Computed values

| Formula | Symmetry | System | Method | Remark | Result |
|---|---|---|---|---|---|
| cadmium telluride | F-43m, no. 216 | N substituting for Te at the (111) coherent twin boundary, a rotation twin, charge -1 | r2SCAN | not checked against measurements | segregation energy (on the site nearest the fault plane, negative if bound, from the side of the polar fault on which the guest's energy is lower) 0.018 eV; segregation energy (on the lowest site near the fault, negative if bound, from the side of the polar fault on which the guest's energy is lower) 0.009 eV |
| gallium phosphide | - | vacant P site, charge +2, spin 1/2, about C3v symmetry, nucleus: P with 4 Ga at 2.31 to 2.39 Å, 2.31 Å from the atom with the most spin, mean of 3 alike | DD-PBE0 on HSE06 geometries | this charge is never the stable one; the isotropic part lacks core polarization | isotropic ³¹P hyperfine coupling a 0.87 MHz; axial ³¹P hyperfine coupling b (A∥ = a + 2b) 5.20 MHz |
| IGZO | P2/m, no. 10 | vacancy–Al complex (Va_Ga–Al_Ga), Ga and Zn ordered in rows, charge -2, spin 1/2, about Cs symmetry, nucleus: Zn with 5 O at 1.99 to 2.08 Å, 2.08 Å from the atom with the most spin, mean of 2 alike | PBEsol on HSE06 geometries | the sign means little, as η is near 1 | quadrupole coupling eQVzz/h of ⁶⁷Zn -17.6 MHz |
| clean Si(001)-2×1, with its top two layers of Ge | - | neutral Al atom on Si's site, 2.36 nm² cell | RPBE//r2SCAN+rVV10 | r2SCAN+rVV10 missed its lab check; includes a rearrangement of the surface | segregation energy from the ninth atomic layer to the third atomic layer (under a dimer row) (negative if favourable) -0.42 eV |
| CH3CH(a) → CH3(a) + CH(a) at the Si-terminated TaSi2(10-12) surface | - | - | harmonic transition-state theory on RPBE//rev-vdW-DF2 | - | log10 of the forward rate constant in s⁻¹ (200 °C) -5.2; log10 of the forward rate constant in s⁻¹ (300 °C) -1.9; log10 of the forward rate constant in s⁻¹ (400 °C) 0.4; log10 of the backward rate constant in s⁻¹ (300 °C, per site at unit coverages) -4.9 |
| Cu | Fm-3m | free-standing 1.07 nm thick (100) film, 6 atomic layers, with 7.8 H atoms/nm² adsorbed in an ordered layer on the top face, 300 K, current along [001] | RPBE on rescaled r2SCAN geometries | not checked against measurements | ballistic conductance per width 9.43 G₀/nm; ballistic conductance per cross-sectional area 0.663 ×10¹⁵ S/m²; ratio to the bulk's ballistic conductance per area 0.631; ratio to the bulk's conductivity (at the same constant relaxation time) 0.443; ratio to the clean film's ballistic conductance (along the same crystal direction) 0.675 |
| CHC(CH)NCH(a) → CHCCH(a) + HCN(a) at the Si-terminated CoSi2(111) surface | - | - | optB88-vdW//rev-vdW-DF2 | the same calculation in rev-vdW-DF2 missed its lab check | activation barrier from the adsorbed reactant 0.95 eV |
| a-In–Ga–Zn–O with cation ratio In:Ga:Zn = 1:3:6 | - | Zn atom (bonded to 4 O; 3.14 Å from the defect) at an O vacancy (charge +2; the missing O was bonded to 1 Ga and 3 Zn; nearest metals Zn at 2.1 Å, Ga at 2.3 Å, Zn at 2.5 Å, Zn at 2.6 Å and Zn at 3.1 Å) | LAK on r2SCAN geometries | such values missed their lab check; a learned potential made the glass; includes a lasting rearrangement of the glass; the sign means little, as η is near 1 | quadrupole coupling C_Q of ⁶⁷Zn 16.8 MHz |
| intermediate of the gas-phase reaction MoCl5 + Si(NH2)3 → MoCl4 + SiCl(NH2)3 | - | triplet, with both the old and the new bonds, off the path; second reactant: a molecular model of a K centre, which is a threefold Si with an unpaired electron; surface modeled: silicon nitride | ωB97X-D3(BJ) | - | Mo-Cl distance (bond that the reaction breaks) 2.41 Å; Mo-Cl Mayer bond order (bond that the reaction breaks) 0.61; Si-Cl distance (bond that the reaction forms) 2.25 Å; Si-Cl Mayer bond order (bond that the reaction forms) 0.67 |
| methylated amorphous SiO2 (a model of SiOCH), with 2.8 Si-CH3 and 1.4 OH per nm² | - | reaction O-H* + Ru(C6H6)(chd) → O-Ru(C6H6)(chd·H)* (Ru(C6H6)(chd) = (benzene)(1,3-cyclohexadiene)ruthenium) at a full inhibitor layer of (dimethylamino)trimethylsilane (bound by SiMe3(NMe2) + H* → SiC3H9* + C2H7N; 0.7 per nm²), 1.45 nm² cell | r2SCAN+rVV10 | one patch of a glass that a learned potential made; the slab may have a lower form | reacting H-C distance at the transition state 1.47 Å; reacting Ru-O distance at the transition state 2.18 Å; reacting O-H distance at the transition state 1.15 Å; reacting Ru-C distance at the transition state 3.40 Å |
| beta-silicon nitride | - | vacancy–C complex (Va_N–C_N), charge +2, on the N site with 3 Si at 1.73 Å and the N site with 3 Si at 1.73 to 1.74 Å, atom: Si with 1 C at 1.68 Å and 2 N at 1.69 Å, 1.7 Å from the defect | r2SCAN ΔSCF | such values missed their lab check; the frozen core may make Si's shifts 10 to 20% too large | core-level Si 2p binding-energy shift (relative to the perfect crystal) 0.20 eV; initial-state part of the Si 2p shift (relative to the perfect crystal) 0.48 eV; final-state (screening) part of the Si 2p shift (relative to the perfect crystal) -0.28 eV |
| a-In–Ga–Zn–O with cation ratio In:Ga:Zn = 3:1:1 | - | O atom (bonded to 1 In, 1 Ga and 1 Zn; 3.04 Å from the defect) at an O vacancy holding one H (charge +1; as H on metal; the missing O was bonded to 2 In and 2 Zn; nearest metals Zn at 1.8 Å, In at 2.2 Å, Zn at 2.6 Å, In at 3.1 Å and Ga at 3.1 Å) | r2SCAN | such values missed their lab check; a learned potential made the glass | quadrupole coupling C_Q of ¹⁷O 5.10 MHz; field-gradient asymmetry η 0.37 |
| Pd2B | Pnnm | - | RPBE | not checked against measurements | product ρλ of resistivity and mean free path (constant mean free path, along a) 12.9 ×10⁻¹⁶ Ω m²; product ρλ of resistivity and mean free path (constant mean free path, along b) 7.74 ×10⁻¹⁶ Ω m²; product ρλ of resistivity and mean free path (constant mean free path, along c) 22.3 ×10⁻¹⁶ Ω m²; product ρλ of resistivity and mean free path (constant mean free path, averaged over directions) 11.9 ×10⁻¹⁶ Ω m² |
| gas-phase dissociative ionization e⁻ + Hf(MeCp)2Me(OMe) → Hf(MeCp)Me(OMe)⁺ + MeCp + 2 e⁻ | - | - | ωB97M-V//ωB97X-D3(BJ) | not checked against measurements | thermochemical threshold energy at 0 K 9.83 eV |
| the gas-phase dissociation CuCl(C2H4) → Cu(C2H4) + Cl | - | - | PBE0-D3(BJ)//ωB97X-D3(BJ) | not checked against measurements | bond dissociation energy at 0 K 5.08 eV |
| As1 Pd2 | Cmc21, no. 36 | r2SCAN structure, axes a < c < b | LAK + Boltzmann transport with a constant mean free path | not checked against measurements | transverse orbital magnetoresistance Δρ/ρ (averaged over three axes, with field times mean free path at 100 T nm) 2.4 %; transverse orbital magnetoresistance Δρ/ρ (averaged over three axes, with field times mean free path at 1000 T nm) 80 %; longitudinal orbital magnetoresistance Δρ/ρ (averaged over three axes, with field times mean free path at 100 T nm) 1.1 %; longitudinal orbital magnetoresistance Δρ/ρ (averaged over three axes, with field times mean free path at 1000 T nm) 22 % |